With r²SCAN+rVV10, we obtain for Rb$_{2}$ZrTe$_{3}$ (rubidium zirconium telluride) [P2$_{1}$/c] a mean Bader charge (Rb) of 0.79 e, a mean Bader charge (Zr) of 1.78 e and a mean Bader charge (Te) of -1.12 e.
Calculations on Ni$_{2}$CuAuN (nickel copper gold nitride) [P4/mmm] with DFT-r2SCAN yield a mean Bader charge (Ni) of 0.56 e, a mean Bader charge (Cu) of 0.62 e, a mean Bader charge (Au) of -0.52 e and a mean Bader charge (N) of -1.22 e.
Calculations on Ag$_{2}$V$_{3}$PoS$_{6}$ [P$\bar{6}$2m] with DFT-r2SCAN yield a mean Bader charge (Ag) of 0.30 e, a mean Bader charge (V) of 1.46 e, a mean Bader charge (Po) of 0.27 e and a mean Bader charge (S) of -0.87 e.
With r²SCAN+rVV10, we obtain for Ba$_{4}$HfS$_{6}$ (barium hafnium sulfide) [R$\bar{3}$c] a mean Bader charge (Ba) of 1.48 e, a mean Bader charge (Hf) of 2.24 e and a mean Bader charge (S) of -1.36 e.
Calculations on Ba6Rh2PtAg [R3] with DFT-r2SCAN yield a mean Bader charge (Ba) of 1.05 e, a mean Bader charge (Rh) of -1.73 e, a mean Bader charge (Pt) of -1.65 e and a mean Bader charge (Ag) of -1.17 e.
Calculations on KGaAl$_{2}$I$_{8}$ (potassium gallium aluminum iodide) [P$\bar{3}$] with r²SCAN+rVV10 yield a mean Bader charge (K) of 0.91 e, a mean Bader charge (Ga) of 0.58 e, a mean Bader charge (Al) of 2.19 e and a mean Bader charge (I) of -0.73 e.
Calculations on the Y-Mg-Ga-Sn compound YMgGaSn [Pmmm] with DFT-r2SCAN yield a mean Bader charge (Y) of 1.43 e, a mean Bader charge (Mg) of 1.39 e, a mean Bader charge (Ga) of -1.21 e and a mean Bader charge (Sn) of -1.61 e.
With DFT-r2SCAN, we obtain for the Sr-Ca-La-In compound SrCaLa$_{2}$In$_{4}$ [R$\bar{3}$m] a mean Bader charge (Sr) of 1.27 e, a mean Bader charge (Ca) of 1.33 e, a mean Bader charge (La) of 1.24 e and a mean Bader charge (In) of -1.27 e.
With DFT-r2SCAN, we obtain for Ca$_{5}$As$_{2}$OS [Cmc2$_{1}$] a mean Bader charge (Ca) of 1.44 e, a mean Bader charge (As) of -2.08 e, a mean Bader charge (O) of -1.53 e and a mean Bader charge (S) of -1.54 e.
Calculations on Ra2NiSb2 [C2/m] with r²SCAN+rVV10 yield a mean Bader charge (Ra) of 1.28 e, a mean Bader charge (Ni) of -0.41 e and a mean Bader charge (Sb) of -1.08 e.
With DFT-r2SCAN, we obtain for HfZrB$_{4}$ (hafnium zirconium boride) [Immm] a mean Bader charge (Hf) of 1.69 e, a mean Bader charge (Zr) of 1.64 e and a mean Bader charge (B) of -0.83 e.
Calculations on Y$_{2}$Pd$_{3}$GaSi$_{4}$ (yttrium palladium gallium silicide) [P$\bar{4}$m2] with DFT-r2SCAN yield a mean Bader charge (Y) of 1.75 e, a mean Bader charge (Pd) of -1.24 e, a mean Bader charge (Ga) of 0.12 e and a mean Bader charge (Si) of 0.03 e.
With DFT-r2SCAN, we obtain for ThB4O8 [C2/c] a mean Bader charge (Th) of 2.89 e, a mean Bader charge (B) of 2.44 e and a mean Bader charge (O) of -1.58 e.
Calculations on the Ba-Cu-Al compound Ba$_{2}$CuAl [Amm2] with DFT-r2SCAN yield a mean Bader charge (Ba) of 1.02 e, a mean Bader charge (Cu) of -1.71 e and a mean Bader charge (Al) of -0.32 e.
Calculations on Y$_{3}$BiP$_{2}$ (yttrium bismuth phosphide) [P$\bar{3}$m1] with r²SCAN+rVV10 yield a mean Bader charge (Y) of 1.79 e, a mean Bader charge (Bi) of -1.52 e and a mean Bader charge (P) of -1.92 e.
Calculations on K2NiF4-type Rb$_{2}$NiF$_{4}$ with r²SCAN+U yield a mean Bader charge (Rb) of 0.90 e, a mean Bader charge (Ni) of 1.48 e and a mean Bader charge (F) of -0.82 e.
With r²SCAN+rVV10, we obtain for Pt$_{2}$IrSe$_{6}$ (platinum iridium selenide) [C2/m] a mean Bader charge (Pt) of 0.16 e, a mean Bader charge (Ir) of 0.26 e and a mean Bader charge (Se) of -0.10 e.
Calculations on Fr$_{2}$AgF$_{8}$ (francium silver fluoride) [I4/mmm] with DFT-r2SCAN yield a mean Bader charge (Fr) of 0.96 e, a mean Bader charge (Ag) of 1.77 e and a mean Bader charge (F) of -0.46 e.
With DFT-r2SCAN, we obtain for TiSnO$_{4}$ (titanium tin oxide) [I4$_{1}$md] a mean Bader charge (Ti) of 2.40 e, a mean Bader charge (Sn) of 2.63 e and a mean Bader charge (O) of -1.26 e.
Calculations on aluminogermanate sodalite Na$_{4}$Al$_{3}$Ge$_{3}$O$_{12}$I with DFT-r2SCAN yield a mean Bader charge (Na) of 0.89 e, a mean Bader charge (Al) of 2.58 e, a mean Bader charge (Ge) of 2.52 e, a mean Bader charge (O) of -1.50 e and a mean Bader charge (I) of -0.83 e.
With DFT-r2SCAN, we obtain for the Y-Ir-Au-In compound Y$_{3}$Ir$_{2}$AuIn$_{3}$ [P$\bar{6}$2m] a mean Bader charge (Y) of 1.71 e, a mean Bader charge (Ir) of -1.94 e, a mean Bader charge (Au) of -1.42 e and a mean Bader charge (In) of 0.06 e.
With DFT-r2SCAN, we obtain for the Ba-Ca compound BaCa$_{3}$ [Pmmm] a mean Bader charge (Ba) of 0.56 e and a mean Bader charge (Ca) of -0.19 e.
With DFT-r2SCAN, we obtain for Bi$_{14}$Mo$_{5}$O$_{36}$ (bismuth molybdenum oxide) [C2] a mean Bader charge (Bi) of 2.00 e, a mean Bader charge (Mo) of 2.73 e and a mean Bader charge (O) of -1.16 e.
Calculations on CrBr$_{2}$F$_{2}$ [Cmmm] with r²SCAN+U+rVV10 yield a mean Bader charge (Cr) of 1.86 e, a mean Bader charge (Br) of -0.22 e and a mean Bader charge (F) of -0.71 e.
Calculations on BaPd2Zn5 [Immm] with DFT-r2SCAN yield a mean Bader charge (Ba) of 1.24 e, a mean Bader charge (Pd) of -0.88 e and a mean Bader charge (Zn) of 0.11 e.
With DFT-r2SCAN, we obtain for NaCoS$_{2}$ (sodium cobalt sulfide) [P$\bar{3}$m1] a mean Bader charge (Na) of 0.84 e, a mean Bader charge (Co) of 0.82 e and a mean Bader charge (S) of -0.83 e.
With r²SCAN+rVV10, we obtain for RaAs (radium arsenide) [P$\bar{6}$2m] a mean Bader charge (Ra) of 1.33 e and a mean Bader charge (As) of -1.33 e.
With DFT-r2SCAN, we obtain for Sc6Ge2PSe3 [C2/m] a mean Bader charge (Sc) of 1.64 e, a mean Bader charge (Ge) of -1.87 e, a mean Bader charge (P) of -1.87 e and a mean Bader charge (Se) of -1.42 e.
Calculations on Cu$_{2}$ScTe$_{3}$ (copper scandium telluride) [P2$_{1}$/m] with r²SCAN+rVV10 yield a mean Bader charge (Cu) of 0.04 e, a mean Bader charge (Sc) of 1.61 e and a mean Bader charge (Te) of -0.56 e.
Calculations on Ca$_{2}$AuSi$_{2}$ (calcium gold silicide) [C2/m] with DFT-r2SCAN yield a mean Bader charge (Ca) of 1.40 e, a mean Bader charge (Au) of -1.32 e and a mean Bader charge (Si) of -0.74 e.
Calculations on CeAm2O4 [Pbam] with r²SCAN+U yield a mean Bader charge (Ce) of 2.08 e, a mean Bader charge (Am) of 1.72 e and a mean Bader charge (O) of -1.38 e.
With DFT-r2SCAN, we obtain for the Ca-Pd-Ga compound Ca$_{3}$Pd$_{3}$Ga$_{8}$ [Immm] a mean Bader charge (Ca) of 1.38 e, a mean Bader charge (Pd) of -0.80 e and a mean Bader charge (Ga) of -0.22 e.